formula  symmetry  system  theory  minimum F-Mo distance [Å]  displacement of F from the ideal lattice site [Å]
Mo  Im-3m  Cu-F pair (Cu on Mo's site and F off-centre on a vacant Mo site), 108-site supercell, 2.58 Å apart, on lattice sites 2.73 Å apart, sharing 1 host neighbour, F beside 4 Mo  r2SCAN  2.17  1.07